ordered Mg₀.₅Hg₀.₅S(0 1 0) surface (Pmc2₁) (slab thickness = 14.0 Å) was studied in r²SCAN+rVV10, where its electron affinity χ equals 4.6 eV.

Within HSEsol, ordered In₀.₄Ga₀.₆As₀.₂Sb₀.₈(112̄0) surface (R3m) (slab thickness = 4.4 Å) is found to have an electron affinity χ of 3.7 eV.

Within LDA, a sheet of TeAsI (P21/m) (1 layer) is found to have an electron affinity χ of 4.3 eV.

A free-standing 2D crystal of AcFBrI was studied in r2SCAN (remark: doubtful), where its electron affinity χ equals 2.8 eV.

Within PBEsol, Al₃B₂P₄As(0 1 0) surface (Cm) (slab thickness = 3.6 Å) is found to have an electron affinity χ of 4.0 eV.

Br substituting for S in a sheet of Mo2SSe2Te (25% Br) was studied in r2SCAN (remark: doubtful), where its electron affinity χ equals 3.8 eV.

Within vdW-DF-cx, a free-standing 2D crystal of CuP₂BiSe₆ (R3̄) (2-layer stack) is found to have an electron affinity χ of 4.1 eV.

Within r2SCAN, Ba₂PdSe(112̄0) surface (R3̄m) (slab thickness = 6.8 Å) is found to have an electron affinity χ of 2.5 eV.

Within TM, the (010) surface of LuYO4 (Cm) (9.1 Å film) (remark: doubtful: the run may have ended in a false, metastable or unconverged electronic or spin state) is found to have an electron affinity χ of 2.4 eV.

The (001) surface of SrOsO3 (C2/m) (12.3 Å film) was studied in HSE06, where its electron affinity χ equals 4.4 eV.

Within WC, SnS(0 0 1) surface (P2₁2₁2₁) (slab thickness = 13.9 Å) is found to have an electron affinity χ of 3.6 eV. Experimentally, SnS (Pnma) has an electron affinity of 3.65 eV (single crystal, 300 K, XPS and IPES).

The (11-20) surface of InBiSe2 (R3m) (4.2 Å film) was studied in HSEsol, where its electron affinity χ equals 3.1 eV.

The (101) surface of AuGaSe2 (I-42m) (5.1 Å film) was studied in HISS, where its electron affinity χ equals 3.8 eV.

Within MS-PBEl, the (11-20) surface of SrHOBr (P63mc) (8.3 Å film) is found to have an electron affinity χ of 1.3 eV.

The (11-20) surface of In4GaAs3Sb2 (R3m) (8.7 Å film) was studied in r2SCAN, where its electron affinity χ equals 3.9 eV.

Within r2SCAN, a (001)-oriented film of KNaZnSe₂ (roughly 8 angstroms thick, using the ordered phase's crystallographic axes, outermost selenium atoms replaced by tellurium) is found to have an electron affinity χ of 2.5 eV.

InAl₂BAs₄(112̄0) surface (R3m) (slab thickness = 9.8 Å) was studied in PBEsol, where its electron affinity χ equals 4.4 eV.

Within HSE06, gamma-MnO₂(0 0 1) surface (C2/m) (slab thickness = 19.6 Å) (remark: not the ground state) is found to have an electron affinity χ of 6.8 eV. In experiments on MnO2 (β, P42/mnm), the electron affinity is 5.29 eV (pyrolytic, n-type, high vacuum after heat treatment).

In₃NSb₂(1 0 0) surface (I4̄m2) (slab thickness = 6.3 Å) was studied in HISS+SOC (remark: doubtful: the k-points may have missed a band edge, or a crossing of bands), where its electron affinity χ equals 4.4 eV.

ScSeS(1 0 0) surface (P1̄) (slab thickness = 14.9 Å) was studied in HSE06, where its electron affinity χ equals 3.5 eV.

ordered Mg₀.₅Hg₀.₅O(0 0 1) surface (C2/c) (slab thickness = 10.7 Å) was studied in rSCAN, where its electron affinity χ equals 3.5 eV.

MgGeN₂(1 1 0) surface (I4̄2d) (slab thickness = 10.0 Å) was studied in revTPSS, where its electron affinity χ equals 3.3 eV.

The (11-20) surface of CdZn3S4 (R3m) (9.6 Å film) was studied in PBEsol, where its electron affinity χ equals 3.9 eV.

ordered Sr₀.₈Ca₀.₂O(1 1 0) surface (I4/m) (slab thickness = 11.3 Å) was studied in HSE06, where its electron affinity χ equals 0.9 eV.

Within r2SCAN, a free-standing 2D crystal of CuGeO₃ (C2/m) (1 ML) (remark: not the ground state) is found to have an electron affinity χ of 5.6 eV.

Within r²SCAN+rVV10, a free-standing 2D crystal of AuCoF₆ (P1̄) (1 ML) is found to have an electron affinity χ of 7.3 eV.

Li₂PbO₃(0 1 0) surface (C2/c) (slab thickness = 9.3 Å) was studied in r2SCAN, where its electron affinity χ equals 4.0 eV.

Rb₂PBr₅(1 0 0) surface (I4mm) (slab thickness = 7.7 Å) was studied in PBEsol, where its electron affinity χ equals 3.2 eV.

Within r²SCAN+rVV10, MnBiO₄(1 1 0) surface (I4₁/amd) (slab thickness = 5.1 Å) is found to have an electron affinity χ of 5.5 eV.

Within PBEsol, the (0001) surface of CaSn2Bi2 (R-3m) (8.9 Å film) is found to have an electron affinity χ of 3.7 eV.

Within HISS, the (001) surface of CaV2O6 (C2/c) (8.3 Å film) is found to have an electron affinity χ of 3.6 eV.

MgZn₂O₃(101̄0) surface (P3̄m1) (slab thickness = 10.4 Å) was studied in TASK, where its electron affinity χ equals 4.1 eV.